1. CdSb₂ (P3̄m1, trigonal): PBEsol (ρλ)_ab 12.11 10⁻¹⁶ Ω m², ρλ along the c-axis 12.42 10⁻¹⁶ Ω m²
2. AlGa₂Hf (I4/mmm, tetragonal): r2SCAN (ρλ)_ab 15.29 10⁻¹⁶ Ω m², ρλ along the c-axis 14.92 10⁻¹⁶ Ω m²
3. La2Rh3Ni (R-3m): PBEsol (ρλ)_ab 17.17 10⁻¹⁶ Ω m², ρλ along the c-axis 17.90 10⁻¹⁶ Ω m², Poisson's ratio (Hill) 0.359, longitudinal sound velocity v_l (polycrystalline) 4.496 km/s, transverse acoustic velocity v_T in polycrystalline form 2.111 km/s, θ_D^el 272.4 K
4. PtNb (P4/nmm, tetragonal), in the unit cell of WPt: PBEsol (ρλ)_ab 7.577 10⁻¹⁶ Ω m², ρλ along the c-axis 12.00 10⁻¹⁶ Ω m²